{"formula": "bare (001)-oriented monoclinic HfO2, reconstructed", "case": "recoil ejection of Hf from the surface, kick 50° from the outward normal at a random open azimuth to the Hf atom, which has 5 Hf-O bonds to the surface and lies 0.92 Å below the highest atom, 1.06 nm² cell at 0 K, one trajectory after a recoil of 41.04 eV, the departing fragment being the kicked atoms with any ligands that hung on them, less any that have broken away", "xc": "r²SCAN molecular dynamics", "remark": "may be off, as the trajectory didn't conserve energy well", "μ of the departing fragment within its integration spheres at 12.3 fs [μB]": 0.00, "μ of the departing fragment within its integration spheres at 25.65 fs [μB]": 0.00, "μ of the departing fragment within its integration spheres at 38.64 fs [μB]": 0.00, "μ of the departing fragment within its integration spheres at 54.2 fs [μB]": 0.00, "μ of the departing fragment within its integration spheres at 71 fs [μB]": 0.00, "μ of the departing fragment within its integration spheres at 90.57 fs [μB]": 0.00}
{"formula": "single In adatom at an A step (with a square microfacet) of Pt(111)", "xc": "RPBE", "remark": "the same calculation in r2SCAN+rVV10 missed its lab check on barriers", "diffusion barrier for hops on the terrace above the step [eV]": 0.075, "activation energy for adatom hopping along the foot of the step [eV]": 0.334, "hopping barrier for interlayer transport down the step, measured from the upper-edge site [eV]": 0.107, "saddle-point energy for hopping down the step relative to the terrace-diffusion saddle point [eV]": 0.044, "Eex for descent of the step (from the upper edge) [eV]": 0.597, "ES barrier for descent by exchange, E_saddle(step) − E_saddle(terrace) [eV]": 0.534}
{"formula": "AlN", "case": "vacancy-Si pair (Va_Al–Si_Al), charge 0, spin 1, about C1 symmetry, nucleus: Si with 4 N at 1.69 to 1.80 Å, part of the defect, 5.01 Å from the atom with the most spin", "xc": "PBEsol on HSE06 geometries", "site spin magnetisation (Voronoi-cell integration) [electrons]": 0.001}
{"formula": "GaAs", "case": "O-Ga pair (O_As–Ga_As), energetically preferred configuration in each charge state", "xc": "DFT (r2SCAN)", "relaxation volume in charge state 0 [Å³]": -10.1, "biaxial strain coefficient of the defect formation energy ((001) plane, tensile positive), lowest value over all orientations, charge state 0 [meV/%]": 29, "maximum dE_f/dε over defect orientations for biaxial tensile strain in the (001) plane, charge state 0 [meV/%]": 70, "strain sensitivity of the defect formation energy under [110] uniaxial tensile stress, signed minimum over orientations (q = 0) [meV/%]": -29, "rate of change of the formation energy with uniaxial-stress tensile strain along [110], q = 0, highest value over orientations [meV/%]": 86}
{"formula": "wurtzite GaN", "sg": "P63mc", "case": "Cd on Ga's site next to Cd on Ga's site, charge +1, spin 3/2, about C1 symmetry, nucleus: Ga with 4 N at 1.94 Å, 3.86 Å from the atom with the most spin", "xc": "DD-PBE0 on HSE06 geometries", "remark": "the isotropic part lacks core polarization", "Fermi contact term for ⁶⁹Ga [MHz]": -27.7, "axial hyperfine coupling constant b of ⁶⁹Ga (with A∥ = a + 2b) [MHz]": 0.65}
{"formula": "amorphous Ga-Zn-O with Ga:Zn = 5:1", "case": "Ga atom (bonded to 4 O at 1.84 to 1.89 Å) (the lower in coupling of 2 such), sample 7, generated by quenching, no defect introduced", "xc": "r²SCAN with semicore states", "remark": "such values missed their lab check; a learned potential made the glass", "⁷¹Ga quadrupole coupling C_Q (eQV_zz/h) [MHz]": -16.7}
{"formula": "clean Ir(111)", "case": "F atom (bonded to Ta; 3.1 Å above the adsorbate-free surface's top heavy atom; one of 2 alike) of intact adsorbed TaF5, adsorbate coverage of 0.98 per nm²", "xc": "r²SCAN+rVV10", "fluorine–tantalum bond length [Å]": 1.86}
{"formula": "triclinic Ge4Se3S", "sg": "#2", "case": "Ir substituting for Ge, ordered alloy, Wyckoff position 2i with 1 S and 2 Se neighbors at an average distance of 2.53 Å", "xc": "DD-RSH-CAM", "minimum Ir–Ge interatomic distance in charge state -2 [Å]": 2.44, "Δr(Ir) from the lattice site, q = -2 [Å]": 0.87, "minimum Ir–Ge interatomic distance in charge state -3 [Å]": 2.40, "Δr(Ir) from the lattice site, q = -3 [Å]": 0.86}
{"formula": "cubic BeTe", "sg": "#216", "case": "under uniaxial tension along [110], all other stress components relaxed", "xc": "DFT (r2SCAN)", "minimum phonon frequency over q-points commensurate with a small supercell at a tensile strain of 20% (excluding acoustic modes at Γ, imaginary given as negative) [THz]": 2.03}
{"formula": "SiO2 on Si(110)", "case": "Si dangling bond (backed by three Si, a centre of the Pb family) near the interface, 0.9 Å into the Si from interface 1, total charge 0, reaction: Si• + H2S → Si-SH + H", "xc": "hybrid DFT (HSE06)", "remark": "one path at one site in one model; the bonds that change differ from those named; the released atom ends up bonded, not free; not checked against measurements", "ETS relative to neutral DB + H2S(g) [eV]": 1.24}
{"formula": "orthorhombic Sb2Se3", "sg": "Pnma", "case": "interstitial Mo", "xc": "DD-RSH-CAM", "minimum Mo–Se interatomic distance in charge state +5 [Å]": 2.28, "minimum Mo–Se interatomic distance in charge state +3 [Å]": 2.56, "minimum Mo–Se interatomic distance in charge state -2 [Å]": 2.55, "minimum Mo–Se interatomic distance in charge state -3 [Å]": 2.57, "minimum Mo–Se interatomic distance in charge state -4 [Å]": 2.59}
{"formula": "wurtzite AlN with 8.33% Ca and 8.33% Hf on the cation sublattice", "case": "+2% biaxially strained (0001) film, disorder represented by a single Al40Ca4Hf4N48 SQS, concerted polarization flip through the flat-layered hexagonal structure", "xc": "DFT (LDA)", "remark": "the same calculation in r2SCAN+rVV10 missed its lab check; real films switch at far lower fields", "intrinsic coercive field from max. dE/dP along the path, forward switching [MV/cm]": 20.3, "intrinsic coercive field from the maximum slope of the switching path, backward [MV/cm]": 19.5}
{"formula": "amorphous In-Ga-Zn oxide (In:Ga:Zn = 2:3:1)", "case": "In atom (bonded to 6 O; 2.78 Å from the defect) at interstitial H (charge -1; as H on metal; nearest metals Zn at 1.7 Å, Zn at 2.0 Å, In at 2.4 Å, In at 2.8 Å and Ga at 3.6 Å)", "xc": "HSE06 on r²SCAN geometries", "remark": "such values missed their lab check, which had only other elements; a learned potential made the glass; usually not the lowest form at this charge; includes a lasting rearrangement of the glass", "¹¹⁵In quadrupolar coupling constant C_Q [MHz]": 266}
{"formula": "pristine Si(100) in the p(2×2) buckled-dimer reconstruction after an uptake of 1.7 Br atoms nm⁻²", "case": "recoil ejection of SiBr from the surface, 16.93 eV center-of-mass recoil of SiBr along the outward normal, with its Si atom 2.08 Å below the highest atom and 3 Si-Si bonds to the substrate, cell area 1.18 nm², T = 0 K, one trajectory", "xc": "r²SCAN molecular dynamics", "force on the SiBr group directed back towards the surface at 9.5 fs [eV/Å]": 3.31, "force on the SiBr group directed back towards the surface at 19.47 fs [eV/Å]": 4.44, "force on the SiBr group directed back towards the surface at 29.74 fs [eV/Å]": 2.80, "force on the SiBr group directed back towards the surface at 40.39 fs [eV/Å]": 2.06, "force on the SiBr group directed back towards the surface at 53.41 fs [eV/Å]": 1.79, "force on the SiBr group directed back towards the surface at 65.24 fs [eV/Å]": 1.51}
{"formula": "hydrolytic Si–Cl bond cleavage by aqueous acid (H3O⁺) in the Si(SiH3)3–Cl cluster model of halogen-etched Si", "case": "extra explicit waters: 2, etchant: 1 M, mechanism: associative", "xc": "LC-ωPBE-D3(BJ)/SMD//B3LYP-D4", "remark": "this method missed its lab check; no saddle was found, so a constrained structure stands in for it; probably too high, as the hydronium must stay beside the bond", "relative Gibbs energy of TS1 (Si-O formation, 25 °C, separated reactants taken as zero) [kJ/mol]": 79.1, "Gibbs free energy ΔG at 25 °C of the second transition state, in which the Si–Cl bond breaks and H is transferred, referenced to infinitely separated reactants [kJ/mol]": 83.7}
{"formula": "clean Ru(0001)", "case": "ordered monolayer of the alcohol C10H5F17O (R-OH → RO* + ½ H2, R = 1H,1H,2H,2H-perfluorodecyl)", "xc": "BEEF-vdW on rev-vdW-DF2 geometries", "remark": "this kind of calculation missed its lab check", "surface density that minimises the energy per adsorbed molecule (2.27, 2.65 and 3.17 compared) [molecules/nm²]": 2.65}